{"formula": "Sc₂TiPt₉", "sg": "P4/mmm, no. 123", "xc": "r²SCAN", "absorptive part of the interband relative permittivity at 3 eV": 30, "absorptive part of the interband relative permittivity at 5 eV": 8.3}
{"formula": "SrYPt₂", "sg": "Pmn2₁, no. 31", "xc": "r²SCAN", "absorptive part of the interband relative permittivity at 3 eV": 15, "absorptive part of the interband relative permittivity at 5 eV": 6.2}
{"formula": "Ca₂YSe₃", "sg": "Immm, no. 71", "xc": "r2SCAN+rVV10", "absorptive part of the interband relative permittivity at 3 eV": 0.46, "absorptive part of the interband relative permittivity at 5 eV": 6.4}
{"formula": "CaYPd₂", "sg": "Fm3̄m, no. 225", "xc": "r²SCAN", "absorptive part of the interband relative permittivity at 3 eV": 5.9, "absorptive part of the interband relative permittivity at 5 eV": 6.3}
{"formula": "CaLa3Pt8", "sg": "R3m", "xc": "r²SCAN", "absorptive part of the interband relative permittivity at 3 eV": 17, "absorptive part of the interband relative permittivity at 5 eV": 8.7}
{"formula": "CaCePt₂As₂", "sg": "P3̄m1, no. 164", "xc": "r²SCAN", "absorptive part of the interband relative permittivity at 3 eV": 8.5, "absorptive part of the interband relative permittivity at 5 eV": 7.6}
{"formula": "SrPdGa2Si", "sg": "Imm2", "xc": "r²SCAN", "absorptive part of the interband relative permittivity at 3 eV": 15, "absorptive part of the interband relative permittivity at 5 eV": 6.5}
{"formula": "ZrSn₂", "sg": "Fddd, no. 70", "xc": "r²SCAN", "absorptive part of the interband relative permittivity at 0.5 eV": 31, "absorptive part of the interband relative permittivity at 0.75 eV": 40, "absorptive part of the interband relative permittivity at 1 eV": 27, "absorptive part of the interband relative permittivity at 1.25 eV": 26, "absorptive part of the interband relative permittivity at 1.5 eV": 27, "absorptive part of the interband relative permittivity at 2 eV": 22}
{"formula": "rock-salt LuSe", "sg": "Fm3̄m, no. 225", "xc": "r²SCAN", "absorptive part of the interband relative permittivity at 0.5 eV": 8.4, "absorptive part of the interband relative permittivity at 0.75 eV": 4.2, "absorptive part of the interband relative permittivity at 1 eV": 3.4, "absorptive part of the interband relative permittivity at 1.25 eV": 2.8, "absorptive part of the interband relative permittivity at 1.5 eV": 2.4, "absorptive part of the interband relative permittivity at 2 eV": 2.5}
{"formula": "Pd₈Ga₂Al", "sg": "C2/m, no. 12", "xc": "r²SCAN", "absorptive part of the interband relative permittivity at 0.5 eV": 87, "absorptive part of the interband relative permittivity at 0.75 eV": 41, "absorptive part of the interband relative permittivity at 1 eV": 29, "absorptive part of the interband relative permittivity at 1.25 eV": 25, "absorptive part of the interband relative permittivity at 1.5 eV": 20, "absorptive part of the interband relative permittivity at 2 eV": 16}
{"formula": "HfZn11Al", "sg": "C2/m", "xc": "r²SCAN", "absorptive part of the interband relative permittivity at 0.5 eV": 54, "absorptive part of the interband relative permittivity at 0.75 eV": 31, "absorptive part of the interband relative permittivity at 1 eV": 29, "absorptive part of the interband relative permittivity at 1.25 eV": 36, "absorptive part of the interband relative permittivity at 1.5 eV": 37, "absorptive part of the interband relative permittivity at 2 eV": 39}
{"formula": "Y₂AsS", "sg": "R3̄m, no. 166", "xc": "r²SCAN", "absorptive part of the interband relative permittivity at 3 eV": 5.5, "absorptive part of the interband relative permittivity at 5 eV": 7.4}
{"formula": "Sr₂PtAg", "sg": "P2₁/m, no. 11", "xc": "r²SCAN", "absorptive part of the interband relative permittivity at 3 eV": 8.7, "absorptive part of the interband relative permittivity at 5 eV": 3.1}
{"formula": "Ti₈Al₄C₃O", "sg": "P3̄m1, no. 164", "xc": "r²SCAN", "absorptive part of the interband relative permittivity at 3 eV": 13, "absorptive part of the interband relative permittivity at 5 eV": 13}
{"formula": "Sc5Ir4In", "sg": "P4/mmm", "xc": "r²SCAN", "absorptive part of the interband relative permittivity at 0.5 eV": 42, "absorptive part of the interband relative permittivity at 0.75 eV": 51, "absorptive part of the interband relative permittivity at 1 eV": 57, "absorptive part of the interband relative permittivity at 1.25 eV": 47, "absorptive part of the interband relative permittivity at 1.5 eV": 29, "absorptive part of the interband relative permittivity at 2 eV": 13}
{"formula": "Ni₄GeSi₃", "sg": "P2₁/m, no. 11", "xc": "r²SCAN", "absorptive part of the interband relative permittivity at 3 eV": 13, "absorptive part of the interband relative permittivity at 5 eV": 15}